Computed values

Task: estimate the LAK result for CsScO2 (P4/nmm) (remark: doubtful).
Answer: hole mass (harmonic mean over directions) 2.836 m_e

Q: What does GGA-PBEsol give for Cu3PS4 (copper thiophosphate) (Pmn2_1) (-1.5% equibiaxial strain in (010)) (remark: without LO-TO splitting)?
A: The top optical phonon is 502 cm⁻¹.
When unstrained Cu3PS4 (Pmn21) is measured, the highest zone-centre phonon is 539 cm⁻¹ (298 K, A' mode, IR and Raman).

Task: estimate the r²SCAN result for ScZnGaGe (Pmmm).
Answer: volume 16.8 Å³ per atom

Q: What does HSE06 give for La2ZnNiO6 (R-3) (constrained to the La2ZnPtO6 lattice)?
A: The computed band gap is 2.18 eV.

Q: What does HSE06 give for Si5C3SnGe (Cm)?
A: The volume is 14.0 Å³ per atom.

Q: What does evGW0@PBEsol give for chalcopyrite copper gallium sulfide (I-42d) (+1.5% equibiaxial strain in (001))?
A: The computed band gap is 1.80 eV.
In the lab, unstrained CuGaS2 (I-42d) shows a band gap of 2.5 eV (77 K, direct, A transition, E parallel c, wavelength derivative reflectivity).

Task: estimate the PET-OMat-S (machine-learned potential) result for Ga4NP2As (Pmm2) (constrained to the Ga4NP2Sb lattice).
Answer: lowest optical phonon at the zone centre (negative if imaginary) 72.58 cm⁻¹

Task: estimate the GGA-PBEsol result for HgCaC4N4S4 (I-4).
Answer: mean electron mass 1.66 electron masses

Task: estimate the r2SCAN-L result for MgCd2SeTe2 (Cm) (pressure: 4 GPa).
Answer: volume 29.9 Å³ per atom

Q: What does GGA-PBEsol give for K2HfCl4Br2 (I4/m) (remark: doubtful)?
A: The hole mass (harmonic mean over directions) is 2.019 m_e.

Q: What does DD-r2SCANH give for Cs2Pd2PtSe4 (Fmmm)?
A: The computed band gap is 2.13 eV.

Task: estimate the r²SCAN result for NbNi2Si2 (I4/mmm).
Answer: resistivity times mean free path, ρλ (along c) 12.08 10⁻¹⁶ Ω m²

Q: What does PET-OMAD-S (machine-learned potential) give for Li2Be2PBi (P4mm)?
A: The lowest optical phonon at the zone centre (negative if imaginary) is 87.33 cm⁻¹.

Task: estimate the MS0 result for ordered Pd3In1.5Ga0.5Hf (Cmmm).
Answer: density of states within about 0.4 eV of the Fermi level 0.343 states/eV per atom

Q: What does GGA-PBEsol give for BaLaAl2O6 (Fm-3m)?
A: The energy of formation is -2.98 eV per atom.

Task: estimate the HISS result for FrLuTe2 (P63/mmc).
Answer: computed band gap 2.32 eV